initially bare Si(100), with buckled dimers (p(2×2)), then modified (added HCl: 0.8 per nm²), recoil ejection of H from the surface, kick along the outward normal to the H atom, which has 1 H-Si bond to the surface and lies 0.49 Å below the highest atom, 1.18 nm² cell at 0 K | r2SCAN+rVV10 on r2SCAN geometries (remark: the same calculation in r2SCAN missed its lab check on differences between elements' cohesive energies) | energy to remove a neutral H atom to infinity without relaxation 3.49 eV
the aqueous oxidation of the Si-Si bond of SiH2(SiH3)-SiH3 (a cluster model of silicon) by H2O2 with H3O⁺, 3 further explicit waters, etchant at 1 mol/L, its parts already together, one-step oxidation | LC-ωPBE-D3(BJ)/SMD//B3LYP-D4 (remark: this method missed its lab check) | transition-state Gibbs free energy relative to separated reactants, formation of 2 Si-O bonds with Si-Si and O-O cleavage and 2 H transfers at 25 °C 145.0 kJ/mol
CH2CC(ads) → CH2(ads) + C2(ads) on NiAl(100) with Al termination | harmonic transition-state theory on rev-vdW-DF2 (remark: this method missed its lab check on barriers) | log10 k_f(200 °C) in s⁻¹ -4.0 | log10 k_f(300 °C) in s⁻¹ -0.9 | log10 k_f(400 °C) in s⁻¹ 1.2 | log10 of the backward rate constant in site⁻¹ s⁻¹ at 300 °C and unit coverages -0.8
monoclinic HfO2 (P21/c), Ca on Hf's site next to interstitial Cu, charge -1 | r2SCAN | Bader charge on a single O atom at 3.9 Å from the defect centre -1.36 e | Bader charge on a single Hf atom at 4.0 Å from the defect centre 2.64 e | Bader charge on a single O atom at 5.0 Å from the defect centre -1.30 e
α-cristobalite SiO2(101) with 4.9 single silanols per nm², loss peak (mostly the O-H stretch of hydrogen-bonded OH bonded to Si) in the infrared difference spectrum (after less before, reacting groups only, field normal to the surface, 20 cm-1 line width) of the step O-HfCl2(OH)* + H2O → O-HfCl(OH)2* + HCl (earlier: HfCl4 binds at O-H and loses Cl as HCl, then H2O replaces the grafted group's Cl with OH, releasing HCl), 1.6 nm² cell | r2SCAN+rVV10 (remark: such values missed their lab check in r2SCAN+rVV10; the product may have lower forms) | harmonic frequency ω 3408 cm-1
otherwise clean 2×1 surface of fully strained Si0.5Ge0.5(001) on Si, in-plane strain −2.0%, reaction GeH3* → GeH2* + H* (decomposition of an adsorbed fragment; the group's H moves to a surface Si atom that is three or more bonds from its site, and its Ge atom bonds to a surface Ge atom that is two bonds from its site) at the two atoms of one dimer (Si-GeH3 and Si-H), 2.36 nm² surface cell | r2SCAN+rVV10 (remark: a state with two lone dangling bonds may have a lower, spin-polarized form; one random arrangement of the alloy; the reference surface relaxed to a lower form) | H-Si internuclear distance across the new bond in the optimized product structure 1.49 Å | r(Ge-Ge), bond formed, in the product geometry 2.53 Å
bare h-La2O3(0001), surface O atom (bonded to 4 La; 1.1 Å below the adsorbate-free surface's top heavy atom) beside reacted SiHCl3 (split into Cl2HSi (on La and O) and Cl (on La)), at a coverage of 0.83/nm² | r2SCAN ΔSCF on r2SCAN+rVV10 geometries (remark: its lab check passed, but had no case like this; the substrate's O line converged slowly; other products may be lower; a little less sure, as it converged slowly) | oxygen 1s core-electron binding energy shift (ΔCEBE) from the same level in the substrate -0.21 eV | final-state contribution to the O 1s core-level shift relative to the substrate peak 0.13 eV
zircon-type ZrSiO4, nitrogen-fluorine pair (N_O–F_O), charge +1, spin 1/2, about Cs symmetry, nucleus: Zr with 6 O at 2.07 to 2.25 Å, 1 N at 2.22 Å and 1 F at 2.61 Å, 2.22 Å from the atom with the most spin | r2SCAN on HSE06 geometries (remark: the isotropic part is numerically unsure by about 3 MHz; the isotropic part lacks core polarization; in a test radical the isotropic part was over 25% off the all-electron value) | ⁹¹Zr isotropic hyperfine coupling constant 15.2 MHz
cubic perovskite strontium titanium oxide, substitutional gadolinium on the strontium site (Gd_Sr) | DD-RSH-CAM (remark: this method missed its lab check; 4f levels left out) | (+/0) thermodynamic transition level above the valence band edge 3.94 eV | (+/0) thermodynamic transition level below the conduction band edge 0.33 eV
the reaction TiF4* → TiF3* + F* on Al-terminated γ-TiAl(110) precovered with 17.5 Al per nm², 1.37 nm² cell | r2SCAN+rVV10//rev-vdW-DF2 (remark: the same calculation in rev-vdW-DF2 missed its lab check on clean surfaces' barriers; the saddle has no imaginary mode on a rigid slab; the slab's lower magnetic state isn't used) | transition-state energy relative to the adsorbed reactant 0.92 eV | apparent activation barrier, referenced to the gas-phase reactant -1.16 eV | coverage-induced shift of the transition-state energy from its clean-surface value, both relative to the gas phase 0.49 eV
Rh (Fm-3m), adsorbed atomic H on the (111) surface, unreconstructed, with the B step (close-packed, with a triangular microfacet), on the vicinal (332) surface with terraces 12.3 Å wide, one H per 8.0 Å of step, with H at the step, in an hcp hollow, bonded to 1 Rh of the step's edge and 2 Rh of the terrace | r2SCAN+rVV10 on rescaled PBEsol geometries (remark: not checked against measurements; run without spin, though the metal is nearly magnetic) | ΔE vs. lowest-energy terrace site 0.09 eV
antipolar orthorhombic (Pbca) Hf0.5Zr0.5O2 with Ge on 6.25% of the cation sites and Ce on 6.25% of the cation sites, stress-free, one quasi-random Hf14Zr14Ge2Ce2O64 cell | r2SCAN+rVV10 | volume/cation 33.39 Å3
InGaZnO4 (amorphous, low density, 5.24 g/cm³), O atom (neighbours Ga at 1.82 Å (which has 4 O), Zn at 1.88 Å (4 O), In at 2.16 Å (5 O)), sample 7, generated by quenching, no defect introduced, smeared by 1 eV, energy axis anchored to the peak position measured for ZnO | r2SCAN with half a core hole (remark: not checked against measurements; a learned potential made the glass) | O K-edge σ_abs at peak 1 of 4 1.29 Mb | O K-edge absorption cross section at the 2nd of 4 peaks 0.92 Mb | O K-edge XANES intensity at the top of peak 3 of 4 (as a cross section) 1.00 Mb | oxygen K-edge X-ray absorption cross section at peak 4 of 4 0.47 Mb
reaction Hf(N(CH3)2)3Cp(g) + 2 SiH3Cl(g) → HfSi(s) + SiCl2(g) + 4 C2H4(g) + 3 HCN(g) + 5 H2(g) | RPBE//rev-vdW-DF2 (remark: this method missed its lab check, putting depositions too far uphill) | reaction energy from total electronic energies 7.62 eV | free energy change of the reaction at 200 °C, 1 bar of each gas -0.25 eV | free energy change of the reaction at 300 °C, 1 bar of each gas -1.67 eV | free energy change of the reaction at 400 °C, 1 bar of each gas -3.09 eV
(Mg, W) co-doped SrZrO3 perovskite (1 Mg and 1 W on Zr sites per 8 f.u.), lowest-energy arrangement among those sampled, no residual stress, space group P-1, pseudocubic axes a ≤ b ≤ c, single domain, 0 K, constant-strain conditions | LDA (remark: not checked against measurements) | ε_r along b between E = −1 and +1 MV/cm 38.8 | change in polarization along b on applying 1 MV/cm 3.35 μC cm⁻² | energy storage density at 1 MV/cm along b 1.69 J/cm³
Zn replacing a dangling-bond Al atom whose three back-bonds go to N, near the Si3N4/Al0.25Ga0.75N interface on the polar faces of Al0.25Ga0.75N, in Al0.25Ga0.75N, 0.7 Å from the metal-polar Al0.25Ga0.75N(0001)/Si3N4 interface (no. 1) | TASK (remark: one site in one model; shallow levels aren't counted) | stable charge state across the Al0.25Ga0.75N band gap 0.00 e
HfZrO4 (Pc), C on O's site next to Mg on Hf's site, polar orthorhombic phase, Hf and Zr in alternate (001) planes, charge +1, spin 1/2, on the O site with 2 Hf and 1 Zr at a mean 2.11 Å, about C1 symmetry, nucleus: O with 2 Zr at 2.10 to 2.30 Å and 2 Hf at 2.13 to 2.20 Å, 2.61 Å from the atom with the most spin | r2SCAN on HSE06 geometries (remark: this charge is never the stable one) | quadrupolar coupling constant χ of oxygen-17 -1.19 MHz | Voronoi spin population of the atom 0.026 electrons
3C-SiC (F-43m), Al on Si's site next to Al on Si's site, 3C polytype, charge -1, spin 1/2, about C2v symmetry, nucleus: Si with 4 C at 1.85 to 1.89 Å, 3.57 Å from the atom with the most spin, mean of 4 alike | HSE06 (remark: the isotropic part lacks core polarization) | isotropic ²⁹Si hyperfine parameter A_iso 7.85 MHz | anisotropic HF interaction constant b for ²⁹Si (defined by A∥ = a + 2b) -0.19 MHz
2H-aluminium nitride, zirconium-titanium pair (Zr_Al–Ti_Al), charge -1, spin 1/2, about Cs symmetry, nucleus: N with 3 Al at 1.87 to 1.89 Å, 1 Ti at 2.09 Å and 1 Zr at 2.59 Å, 2.59 Å from the atom with the most spin | HSE06 (remark: the ground state is unsure) | ¹⁴N Fermi contact hyperfine constant -1.47 MHz | dipolar hyperfine coupling T of ¹⁴N (A∥ = A_iso + 2T) 1.95 MHz | Voronoi spin population of the atom 0.044 electrons | atomic p spin population ρ_p (PAW sphere) 0.007 electrons
second intermediate in the aqueous cleavage of the Ge-O bond of Ge(OH)3-OGe(OH)3 (a cluster model of GeO2) by oxalic acid, 3 further explicit waters, etchant at 1 mol/L, associative path; at this point: adduct | B3LYP-D4/C-PCM | length of the Ge–O bond to the leaving group 1.779 Å
ruthenium monosilicide (Pm-3m), vacancy-mediated yttrium diffusion, substitutional on the Si site, paired with a Si vacancy, chemical potentials limited by the elemental phases or spontaneous vacancy formation, competing compounds neglected | PBEsol on r2SCAN geometries (remark: the same calculation in r2SCAN missed its lab check; diffusion in real samples may be far faster) | activation energy for diffusion including vacancy formation in the ruthenium-rich limit 2.56 eV | activation energy for diffusion including vacancy formation in the silicon-rich limit 3.48 eV
Si atom inserted into amorphous Ru50Zr50, inserted into the largest voids, then relaxed, average over sites | RPBE on r2SCAN geometries (remark: not checked against measurements; a learned potential made the glass) | solution energy referenced to bulk Si -1.18 eV
c-boron nitride, vacancy-magnesium pair (V_N–Mg_B), charge state -1, total spin 1/2, point group approx. Cs | DD-PBE0 on HSE06 geometries | total spin population on the B atoms 0.78 electrons | total spin population on the Mg atoms 0.08 electrons | total spin population on the N atoms 0.14 electrons
β-Si3N4(0001) surface with 6.0 NH2/nm² and 6.0 NH/nm², reaction Ga-N-H* + TiCl4 → Ga-N-TiCl3* + HCl (next cycle's ligand exchange; following N-H* + GaMe3 → N-GaMe2* + CH4 and then N-GaMe2* + NH3 → N-GaMe(NH2)* + CH4 and then N-GaMe(NH2)* + NH3 → N-Ga(NH2)2* + CH4; the grafted Ga is bonded to one N and one NH2 of the surface), 1.50 nm² supercell | transition-state theory on rev-vdW-DF2//r2SCAN+rVV10 (remark: r2SCAN+rVV10 missed its lab check on barriers; a higher saddle may lie on the way; the products lie above the transition state) | log_10 k(100 °C) for barrier crossing by the adsorbed reactant (k in s⁻¹) 0.5 | log_10 k(200 °C) for barrier crossing by the adsorbed reactant (k in s⁻¹) 3.0 | log_10 k(300 °C) for barrier crossing by the adsorbed reactant (k in s⁻¹) 4.6 | log_10 k(400 °C) for barrier crossing by the adsorbed reactant (k in s⁻¹) 5.8